## rock-salt lead selenide, (110)-oriented surface, 19.8 Å thick
SCAN results
CBM depth below vacuum: 4.20 eV
lab value: PbSe (Fm-3m): electron affinity = 4.2 eV

## phosphorus, Zn_P defect in a sheet, substitution level 1/32
HSE06 hybrid DFT results
CBM depth below vacuum: 5.79 eV

## monoclinic gallium telluride (C2/m, monoclinic), 2D slab, 2 layers thick
r2SCAN+D3(BJ) results
CBM depth below vacuum: 3.51 eV

## wurtzite ZnSe (P63mc), (10-10) surface, 7.0 Å film
DFT (PBE) results
CBM depth below vacuum: 3.89 eV
lab value: ZnSe (cubic, F-43m): electron affinity = 4.09 eV

## ordered MoS1.5Se0.5, 2D slab
RPBE results
remark: doubtful
CBM depth below vacuum: 4.15 eV

## norsethite BaMgC2O6 (R-3m, rhombohedral), (11-20)-oriented surface, 5.0 Å thick
DFT (PBEsol) results
CBM depth below vacuum: 2.46 eV

## indium monosulfide, 2D slab
DFT (PBE) results
CBM depth below vacuum: 4.46 eV

## Al2CS (R3m), (11-20) surface, 6.9 Å film
DFT (PBEsol) results
CBM depth below vacuum: 3.82 eV

## wurtzite indium arsenide (P6_3mc, hexagonal), (11-20)-oriented surface, 6.4 Å thick
PBEsol+D3(BJ) results
CBM depth below vacuum: 4.22 eV
lab value: InAs (cubic, F-43m): electron affinity = 4.9 eV

## Al3PAs2 (I-4m2, tetragonal), (100)-oriented surface, 8.0 Å thick
r2SCAN meta-GGA results
CBM depth below vacuum: 4.18 eV

## Sr3GaN3 (P6_3/m, hexagonal), (0001)-oriented surface, 5.4 Å thick
DFT (PBE) results
CBM depth below vacuum: 2.38 eV

## wurtzite boron nitride, (11-20)-oriented surface, 7.6 Å thick
DFT (PBE) results
CBM depth below vacuum: 2.65 eV
lab value: BN (cubic, F-43m): electron affinity = -0.3 eV

## zinc metastannate (C2/m, monoclinic), (001)-oriented surface, 18.0 Å thick
optB88-vdW results
CBM depth below vacuum: 6.55 eV

## 4H-SiC (P63mc), (10-10) surface, 10.7 Å film, hydrogen-capped
PBE+D3 results
CBM depth below vacuum: 2.45 eV

## stishovite (silica) (P4_2/mnm, tetragonal), (101)-oriented surface, 11.3 Å thick
HSE06@PBE results
CBM depth below vacuum: 2.62 eV
lab value: SiO2 (amorphous): electron affinity = 0.9 eV (300 K, approximate)

## ZnSiCS (R3m, rhombohedral), (11-20)-oriented surface, 8.2 Å thick
DFT (PBEsol) results
CBM depth below vacuum: 4.11 eV

## tin monosulfide (Pnma, orthorhombic), (010)-oriented surface, 10.0 Å thick
MS2 results
CBM depth below vacuum: 4.24 eV
lab value: SnS (Pnma): electron affinity = 3.65 eV (single crystal, 300 K, XPS and IPES)

## BaAgAs (P63/mmc), (11-20) surface, 6.8 Å film
r2SCAN meta-GGA results
CBM depth below vacuum: 3.48 eV

## ordoñezite (zinc antimonate), (100)-oriented surface, 9.4 Å thick
rev-vdW-DF2 results
CBM depth below vacuum: 7.04 eV

## β-silicon nitride, (0001)-oriented surface, 5.9 Å thick
PW91 results
CBM depth below vacuum: 3.94 eV
lab value: Si3N4 (amorphous): electron affinity = 2.1 eV

## TaNbO5 (Cm), (010) surface, 3.8 Å film
vdW-DF-C09 results
CBM depth below vacuum: 3.91 eV

## TiGe2O6 (C2, monoclinic), (001)-oriented surface, 11.6 Å thick
DFT (PBEsol) results
CBM depth below vacuum: 4.80 eV

## germanium (P4_32_12, tetragonal), (001)-oriented surface, hydrogen-terminated film, 9.0 Å thick
DFT (PBE) results
CBM depth below vacuum: 3.82 eV

## scandium oxide (R-3c, rhombohedral), (0001)-oriented surface, 7.2 Å thick
DFT (PBEsol) results
CBM depth below vacuum: 3.59 eV

## ordered W0.5Mo0.5Se2 (Pmma, orthorhombic), 2D slab, 2 layers thick
DFT-LDA results
CBM depth below vacuum: 4.17 eV

## HfSSe (P3m1, trigonal), 2D slab, 3 layers thick
DFT-LDA results
remark: doubtful
CBM depth below vacuum: 5.33 eV

## zinc silicon nitride (P3m1, trigonal), (11-20)-oriented surface, 7.7 Å thick
DFT (PBE) results
CBM depth below vacuum: 4.13 eV

## SnGeS2Se2 (P2/m), sheet, 2 layers
r2SCAN+D3(BJ) results
CBM depth below vacuum: 5.58 eV

## InGaPSb (R3m, rhombohedral), (11-20)-oriented surface, 8.5 Å thick
HSE06+D3(BJ) results
CBM depth below vacuum: 3.66 eV

## rock-salt cesium chloride, (001)-oriented surface, 6.9 Å thick
DFT (PBE) results
CBM depth below vacuum: 1.12 eV

## corundum-type In2O3 (R-3c), (0001) surface, 9.7 Å film
DFT (PBEsol) results
CBM depth below vacuum: 5.18 eV
lab value: In2O3 (Ia-3): electron affinity = 4.3 eV

## CuPt-type In0.5Ga0.5As, (11-20)-oriented surface, 10.4 Å thick
DFT (PBEsol) results
CBM depth below vacuum: 4.17 eV